Compound; Space group; Functional; Remark; Result
tetragonal Cu4CrSe5; P4/mmm, No. 123; r2SCAN+rVV10; -; "largest site-resolved magnetic moment 2.93 μB; magnetization 0.00 T; spin polarization ratio at the Fermi energy (absolute value) 0.00 %; min(E_non-FM) − E_FM -112 meV per magnetic atom"
monoclinic CoCrZrO5; P21/c, No. 14; r2SCAN+U; -; "largest site-resolved magnetic moment 2.39 μB; min(E_non-FM) − E_FM -40 meV per magnetic atom"
rhombohedral Cs6Fe9O16; R32, No. 155; r2SCAN+U; the magnetic order is undecided; "largest site-resolved magnetic moment 3.66 μB; magnetization 0.08 T; min(E_non-FM) − E_FM -312 meV per magnetic atom"
Mn4Si3; I-43d; DFT-r2SCAN; -; "largest site-resolved magnetic moment 3.01 μB; magnetization 1.47 T; spin polarization ratio at the Fermi energy (absolute value) 21 %; min(E_non-FM) − E_FM 33 meV per magnetic atom"